Crystal & Case & Method & Remark & Result \\
\hline
reaction in which HF cleaves the Ge–N bond of GeF$_3$-NH$_2$, a model fragment of an oxidised germanium nitride surface, in an aqueous medium & explicit solvation by 3 further H2O, 1 mol dm⁻³ etchant, by an associative mechanism & DLPNO-CCSD(T)/CBS//B3LYP-D4 plus ωB97M-V/SMD solvation & this method missed its lab check; no saddle was found, so a constrained structure stands in for it & Gibbs energy of the first transition state relative to the separated reactants (Ge-F forms and 2 H transfers, 25 °C) 33.5 kJ/mol \\
aqueous cleavage of the Sn-O bond of Sn(OH)$_3$-OIn(OH)$_2$(H$_2$O) (a cluster model of an oxide of In, Ga, Zn or Sn, such as IGZO or ITO) by H$_3$PO$_4$ & microsolvated by 3 extra waters, 1 mol/L etchant, metal binds the entering ligand first & ωB97M-V/C-PCM//B3LYP-D4 & this method missed its lab check; includes the metal's uptake of water; the metal may hold too few waters; forms with a further bridge, which can be much lower, were left out & Gibbs energy of the first transition state relative to the separated reactants (Sn-O forms, 25 °C) -88.9 kJ/mol; Gibbs energy of the first intermediate relative to the separated reactants (with the bond whole and a new group other than water on the metal, 25 °C) -154.8 kJ/mol; Gibbs energy of the second intermediate relative to the separated reactants (with the bond whole and a new group other than water on the metal, 25 °C) -100.0 kJ/mol; Gibbs energy of the third transition state relative to the separated reactants (Sn-O breaks, 25 °C) -98.1 kJ/mol; Gibbs energy of the product complex relative to the separated reactants (25 °C) -109.8 kJ/mol \\
the aqueous cleavage of the Ge-Ge bond of Ge(OGeH3)2(GeH3)-GeH3 (a cluster model of germanium under its native oxide) by water & 3 further explicit waters, in pure water, associative path & r2SCAN-D4/SMD//B3LYP-D4 & this method missed its lab check; in ωB97M-V/SMD it lies below a neighboring minimum, so is no barrier from that side & Gibbs energy of the first transition state relative to the separated reactants (Ge-O forms and 2 H transfers, 25 °C) 81.1 kJ/mol; Gibbs energy of the third transition state relative to the separated reactants (H transfer, 25 °C) 101.4 kJ/mol \\
reaction of Si(SiH$_3$)F$_2$-H with H$_3$O⁺ in water that cleaves the Si-H bond by acid hydrolysis (cluster model of silicon) & explicit solvation by 3 further H2O, 1 mol dm⁻³ etchant, by an associative mechanism & PBE0-D3(BJ)/SMD//B3LYP-D4 & this method missed its lab check; no saddle was found, so a constrained structure stands in for it; probably too high, as the hydronium must stay beside the bond & Gibbs energy of the first transition state relative to the separated reactants (Si-O forms, 25 °C) 53.4 kJ/mol \\
Si-Si bond oxidation in an aqueous medium with HO$_2$⁻ as the oxidant (silicon represented by a Si(SiH$_3$)F$_2$-SiH$_3$ cluster) & etchant 1 mol dm⁻³, 1 additional explicit solvent water, stepwise oxidation & LC-ωPBE-D3(BJ)/SMD//B3LYP-D4 & this method missed its lab check; no saddle was found, so a constrained structure stands in for it; with so few waters the separated reactants lie too high, so the etchant seems too reactive & Gibbs energy of the first transition state relative to the separated reactants (Si-O forms, 25 °C) 25.1 kJ/mol \\
aqueous-phase HO$_2$⁻ oxidation of the Si-H bond, with SiH$_2$(NH$_2$)-H as a cluster model of hydrogen-rich nitride or polysilazane & with 3 extra water molecules treated explicitly, 1 mol L⁻¹ etchant, oxidation via a multistep mechanism & PBE0-D3(BJ)/SMD//B3LYP-D4 & this method missed its lab check; no saddle was found, so a constrained structure stands in for it & Gibbs energy of the first transition state relative to the separated reactants (Si-O forms, 25 °C) 25.8 kJ/mol \\
wet-etch step in which aqueous F⁻ breaks the Ge-Si bond of the SiGe cluster model Ge(OH)$_2$F-SiH$_3$ & explicit solvation by 3 further H2O, 1 mol dm⁻³ etchant, by an associative mechanism & ωB97M-V/SMD//B3LYP-D4 & this method missed its lab check & Gibbs energy of the first transition state relative to the separated reactants (Ge-F forms, 25 °C) 9.0 kJ/mol \\
HF/H$_3$PO$_4$ attack on the Si–N bond of Si(OSiH$_3$)(NH$_2$)$_2$–NHSiH$_3$ (SiON cluster model) in water & associative reaction path, 1 M etchant as a preformed complex, 3 added explicit waters & PBE0-D3(BJ)/SMD//B3LYP-D4 & this method missed its lab check & Gibbs energy of the first transition state relative to the separated reactants (Si-F forms, 25 °C) 1.1 kJ/mol; Gibbs energy of the first intermediate relative to the separated reactants (adduct, 25 °C) -50.6 kJ/mol; Gibbs energy of the second intermediate relative to the separated reactants (adduct, 25 °C) -72.3 kJ/mol; Gibbs energy of the third transition state relative to the separated reactants (Si-O forms, 25 °C) -33.5 kJ/mol; Gibbs energy of the third intermediate relative to the separated reactants (adduct, 25 °C) -65.1 kJ/mol; Gibbs energy of the fourth transition state relative to the separated reactants (2 H transfers, 25 °C) -58.8 kJ/mol \\
GeH$_2$(OH)-GeH$_3$/H2O etch reaction (germanium cluster model, Ge-Ge bond breaking, NH$_3$-assisted, aqueous) & explicit solvation by 3 further H2O, 1 mol dm⁻³ etchant, by an associative mechanism & r2SCAN-D4/SMD//B3LYP-D4 & this method missed its lab check; in ωB97M-V/SMD it lies below a neighboring minimum, so is no barrier from that side & Gibbs energy of the first transition state relative to the separated reactants (Ge-O forms and H transfer, 25 °C) 38.7 kJ/mol \\
the aqueous oxidation of the Ge-Ge bond of GeH-Ge at a corner of a ten-atom cage cut from germanium and capped with H, as on a (111) face (a cluster model of germanium) by HO2⁻ & 3 further explicit waters, etchant at 1 mol/L, multistep oxidation & r2SCAN-D4/SMD//B3LYP-D4 & this method missed its lab check; no saddle was found, so a constrained structure stands in for it; in ωB97M-V/SMD it lies below a neighboring minimum, so is no barrier from that side & Gibbs energy of the first transition state relative to the separated reactants (Ge-O forms, 25 °C) 85.6 kJ/mol \\
the aqueous cleavage of the Hf-O bond of Hf(OH)3-OTi(OH)3 (a cluster model of doped or mixed HfO2) by HCl & 3 further explicit waters, etchant at 1 mol/L, its parts already together, a path on which the metal first binds the new group & ωB97M-V/SMD//B3LYP-D4 & this method missed its lab check; includes the metal's uptake of water; the metal may hold too few waters; forms with a further bridge, which can be much lower, were left out & Gibbs energy of the first transition state relative to the separated reactants (Hf-Cl forms, 25 °C) -42.6 kJ/mol; Gibbs energy of the first intermediate relative to the separated reactants (with the bond whole and a new group other than water on the metal, 25 °C) -78.7 kJ/mol; Gibbs energy of the second transition state relative to the separated reactants (2 H transfers, 25 °C) -26.9 kJ/mol; Gibbs energy of the second intermediate relative to the separated reactants (with the bond whole and a new group other than water on the metal, 25 °C) -41.3 kJ/mol; Gibbs energy of the third transition state relative to the separated reactants (Hf-O breaks, 25 °C) -26.9 kJ/mol \\
Ge–O bond scission by H$_3$PO$_4$ in water for GeH(GeH$_3$)$_2$–OH (a cluster model of Ge) & explicit solvation by 3 further H2O, 1 mol dm⁻³ etchant, by an associative mechanism & ωB97M-V/C-PCM//B3LYP-D4 & this method missed its lab check; no saddle was found, so a constrained structure stands in for it & Gibbs energy of the first transition state relative to the separated reactants (Ge-O forms, 25 °C) 72.0 kJ/mol \\